Calculations on Ruddlesden-Popper strontium orthotitanate (+0.75% [001]/[110] shear strain) with HSE06 yield a calculated direct band gap of 3.676 eV. With HSE06+D3(BJ), we obtain for trigonal ZrPt2S5Se (#156) a calculated direct band gap of 1.447 eV and a reciprocal of the direction-averaged inverse hole effective mass of 0.613 m0. Calculations on rhombohedral Mg4CdS5 (#160) with PBEsol yield a reciprocal of the direction-averaged inverse hole effective mass of 0.598 m0, an arithmetic mean of the Voigt and Reuss shear moduli of 17.98 GPa, an E_VRH of 48.95 GPa, a c11 of 89.46 GPa and a c12 of 46.81 GPa. Calculations on tetragonal LaRhNiP2 (#119) with r2SCAN-L yield a formation energy per atom of -0.99 eV/atom. Calculations on monoclinic Cu2Sc2STe3 (#5) (under biaxial strain of +0.5% in the (100) plane) with r2SCANh+SOC yield a cell volume per atom of 23.6 Å³ per atom. Calculations on monoclinic PbHg3TeSe3 (#8) with PET-OMat-S (machine-learned potential) yield a cell volume per atom of 34.2 Å³ per atom. Calculations on monoclinic AsBi5 (#8) with LDA yield a cell volume per atom of 32.3 Å³ per atom. Calculations on orthorhombic CdZn3Te3Se (#25) with PBEsol yield a reciprocal of the direction-averaged inverse hole effective mass of 0.466 m0, an arithmetic mean of the Voigt and Reuss shear moduli of 21.57 GPa, an E_VRH of 56.58 GPa, an ω_max(Γ) of the simulation cell of 197.0 1/cm, an energy of mixing ΔE_mix (reference states: CdZn3Se4 and CdZn3Te4, both in space group Pmm2) of 17.36 meV atom⁻¹ and a polycrystalline Poisson's ratio ν (Hill average) of 0.311. Calculations on In5AlP4As2 (P3m1) with PET-MAD-S 1.6 (machine-learned potential) yield a formation energy per atom of -0.26 eV/atom. Calculations on orthorhombic Na2LiZr3Rh3Sn3 (#44) with PBEsol+DMFT yield a largest long-lived d-shell local moment in the paramagnetic state of 0.029 μB and a maximum equal-time d-shell moment of 1.189 μB. In experiments on unstrained V3Au (A15, Pm-3n), the band gap is 0 eV (a metal, no gap). Calculations on A15 V3Au (under biaxial strain of +0.8% in the (110) plane) with r2SCAN+SOC yield a calculated band gap of 0.00 eV. With PET-MAD-S 1.6 (machine-learned potential), we obtain for tetragonal YAg3Ge (#99) an arithmetic mean of the Voigt and Reuss shear moduli of 33.51 GPa, an E_VRH of 88.40 GPa, a c11 of 118.2 GPa, a c12 of 69.62 GPa, a c13 of 59.59 GPa and a c33 of 119.6 GPa. Calculations on cubic Mg3CdS4 (#215) (-2.25% [001] uniaxial strain) with PBEsol yield an E(ε) − E(0) of 0.991 meV atom⁻¹ and a uniaxial stress σ (positive in tension) of -0.563 GPa. With r2SCAN, we obtain for rhombohedral BAl4Sb3As2 (#160) a cell volume per atom of 25.1 Å³ per atom. With PET-OMat-S (machine-learned potential), we obtain for trigonal InGa3P2Sb2 (#156) ((0001)-plane biaxial strain: +3%, cell clamped out of plane) an E(ε) − E(0) of 18.01 meV atom⁻¹ and a half-trace of the in-plane stress tensor (compression negative) of 3.377 GPa. Calculations on cubic ScAg2Zn (#225) with HISS yield a lowest zone-centre optic mode frequency (negative when imaginary) of 92.82 1/cm.